Calculated properties

GGA-PBEsol run on Cu2GdGe2 (space group I4/mmm) finished: bulk elastic modulus = 111 GPa
PET-OMat-S (machine-learned potential) run on In2CuLa (space group Cmcm) finished: bulk elastic modulus = 61 GPa
PET-OMat-S (machine-learned potential) run on AgCuCo8Ru6 (space group P1) finished: bulk elastic modulus = 194 GPa
r²SCAN run on BiAg3O4 (space group P-43n) finished: bulk elastic modulus = 117 GPa
GGA-PBEsol run on ZnHgBe2Te4 (space group P3m1) finished: bulk elastic modulus = 51 GPa
GGA-PBEsol run on CuYMgP2 (space group P3m1) finished: bulk elastic modulus = 82 GPa
GGA-PBEsol run on Bi2AcLi2Rb (space group P-3m1) finished: bulk elastic modulus = 23 GPa
GGA-PBEsol run on PdCoZr4 (space group P4/mcc) finished: bulk elastic modulus = 132 GPa
GGA-PBEsol run on Ag2Li4NaKI8 (space group Cm) finished: bulk elastic modulus = 16 GPa
GGA-PBEsol run on InTl4Br5 (space group I4/m) finished: bulk elastic modulus = 21 GPa
GGA-PBEsol run on RbAuO (space group I4/mmm) finished: bulk elastic modulus = 30 GPa
PET-OMat-S (machine-learned potential) run on AgPd6Fe2 (space group C2/m) finished: bulk elastic modulus = 141 GPa